BeTe4Zn3 [No. 215] was studied in r2SCAN, where its lattice thermal conductivity in its best direction at 300 K by the Boltzmann equation in r2SCAN equals 15.30 W/(m K).

K2HgSnTe4 [I-42m] was studied in r2SCAN+rVV10, where its lattice thermal conductivity in its best direction at 300 K by the Boltzmann equation in r2SCAN equals 1.11 W/(m K).

CuZn2GaS4 [I-42m] was studied in r2SCAN+rVV10, where its lattice thermal conductivity in its best direction at 300 K by the Boltzmann equation in r2SCAN equals 18.29 W/(m K).

AuO6Sc3 [No. 2] was studied in r2SCAN, where its lattice thermal conductivity in its best direction at 300 K by the Boltzmann equation in r2SCAN equals 9.40 W/(m K).

Within r2SCAN+rVV10, Al4CdSSb4 [No. 160] is found to have a lattice thermal conductivity in its best direction at 300 K by the Boltzmann equation in r2SCAN of 15.17 W/(m K).

Ba3CeS7 [No. 44] was studied in r2SCAN+rVV10, where its lattice thermal conductivity in its best direction at 300 K by the Boltzmann equation in r2SCAN equals 2.67 W/(m K).

Ga2SnTe [I-42d] was studied in r2SCAN, where its lattice thermal conductivity in its best direction at 300 K by the Boltzmann equation in r2SCAN equals 9.18 W/(m K).

Within r2SCAN+rVV10, AgCuGaInTe4 [No. 82] is found to have a lattice thermal conductivity in its best direction at 300 K by the Boltzmann equation in r2SCAN of 3.67 W/(m K).

Within r2SCAN+rVV10, AgSbTe [Pnma] (temperature: 300) (remark: without scattering by electrons) is found to have a lattice thermal conductivity in its best direction at 300 K by the Boltzmann equation in r2SCAN of 1.39 W/(m K), a mean lattice thermal conductivity with one isotope of each element at 300 K by the Boltzmann equation in r2SCAN of 1.03 W/(m K), a lattice thermal conductivity along a at 300 K by the Boltzmann equation in r2SCAN of 0.77 W/(m K), a lattice thermal conductivity along b at 300 K by the Boltzmann equation in r2SCAN of 1.39 W/(m K) and a lattice thermal conductivity along c at 300 K by the Boltzmann equation in r2SCAN of 0.91 W/(m K).

Within r2SCAN, AsAuO4 [No. 15] is found to have a lattice thermal conductivity in its best direction at 300 K by the Boltzmann equation in r2SCAN of 12.50 W/(m K) and a rise in the lattice thermal conductivity in r2SCAN at 300 K with one isotope of each element of 0.04 %.

BABF [No. 190] was studied in r2SCAN, where its lattice thermal conductivity in its best direction at 300 K by the Boltzmann equation in r2SCAN equals 3.16 W/(m K).

Mg4SSe2Te [No. 31] (temperature: 300) was studied in r2SCAN, where its lattice thermal conductivity in its best direction at 300 K by the Boltzmann equation in r2SCAN equals 8.57 W/(m K), its mean lattice thermal conductivity with one isotope of each element at 300 K by the Boltzmann equation in r2SCAN equals 8.02 W/(m K), its share of the heat-carrying phonons' scattering that is by four-phonon collisions in r2SCAN at 300 K equals 9.2 %, its free path beyond which half of the heat is carried at 300 K by the Boltzmann equation in r2SCAN equals 126.9 nm, its lattice thermal conductivity along a at 300 K by the Boltzmann equation in r2SCAN equals 7.38 W/(m K) and its lattice thermal conductivity along b at 300 K by the Boltzmann equation in r2SCAN equals 7.07 W/(m K).

Within r2SCAN, BNbO4 [No. 141] is found to have a lattice thermal conductivity in its best direction at 300 K by the Boltzmann equation in r2SCAN of 46.15 W/(m K).

BaCaMgP2 [No. 156] (temperature: 300) was studied in r2SCAN, where its lattice thermal conductivity in its best direction at 300 K by the Boltzmann equation in r2SCAN equals 2.84 W/(m K), its mean lattice thermal conductivity with one isotope of each element at 300 K by the Boltzmann equation in r2SCAN equals 2.75 W/(m K), its share of the heat-carrying phonons' scattering that is by four-phonon collisions at 300 K by the Boltzmann equation in r2SCAN equals 5.1 %, its free path beyond which half of the heat is carried at 300 K by the Boltzmann equation in r2SCAN equals 38.0 nm, its lattice thermal conductivity along a at 300 K by the Boltzmann equation in r2SCAN equals 2.84 W/(m K) and its lattice thermal conductivity along b at 300 K by the Boltzmann equation in r2SCAN equals 2.84 W/(m K).

Within r2SCAN+rVV10, Ca4STe3 [No. 160] is found to have a lattice thermal conductivity in its best direction at 300 K by the Boltzmann equation in r2SCAN of 1.74 W/(m K).

Al2SeTe2 [No. 9] (temperature: 300) was studied in r2SCAN+rVV10, where its lattice thermal conductivity in its best direction at 300 K by the Boltzmann equation in r2SCAN equals 5.01 W/(m K), its mean lattice thermal conductivity with one isotope of each element at 300 K by the Boltzmann equation in r2SCAN equals 4.26 W/(m K), its share of the heat-carrying phonons' scattering that is by four-phonon collisions at 300 K by the Boltzmann equation in r2SCAN equals 14.2 %, its free path beyond which half of the heat is carried at 300 K by the Boltzmann equation in r2SCAN equals 87.5 nm, its lattice thermal conductivity along a at 300 K by the Boltzmann equation in r2SCAN equals 3.96 W/(m K) and its lattice thermal conductivity along b at 300 K by the Boltzmann equation in r2SCAN equals 3.78 W/(m K).

Within r2SCAN, CaO6Sr5 [No. 12] is found to have a lattice thermal conductivity in its best direction at 300 K by the Boltzmann equation in r2SCAN of 7.10 W/(m K).

lithium calcium germanate [No. 121] was studied in r2SCAN+rVV10, where its lattice thermal conductivity in its best direction at 300 K by the Boltzmann equation in r2SCAN equals 10.08 W/(m K).

AsCdNdO [No. 129] was studied in r2SCAN+rVV10, where its lattice thermal conductivity in its best direction at 300 K by the Boltzmann equation in r2SCAN equals 4.80 W/(m K).

Within r2SCAN, Y4SeS5 [C2/m] is found to have a lattice thermal conductivity in its best direction at 300 K by the Boltzmann equation in r2SCAN of 6.61 W/(m K).

Within r2SCAN, BeTe2Zn [No. 115] is found to have a lattice thermal conductivity in its best direction at 300 K by the Boltzmann equation in r2SCAN of 21.24 W/(m K).

Within r2SCAN, CdInSbTe [No. 160] is found to have a lattice thermal conductivity in its best direction at 300 K by the Boltzmann equation in r2SCAN of 6.08 W/(m K) and a rise in the lattice thermal conductivity in r2SCAN at 300 K with one isotope of each element of 1.09 %.

magnesium selenite [No. 62] was studied in r2SCAN, where its lattice thermal conductivity in its best direction at 300 K by the Boltzmann equation in r2SCAN equals 6.28 W/(m K).

Sb2SiZn [No. 122] was studied in r2SCAN+rVV10, where its lattice thermal conductivity in its best direction at 300 K by the Boltzmann equation in r2SCAN equals 21.87 W/(m K).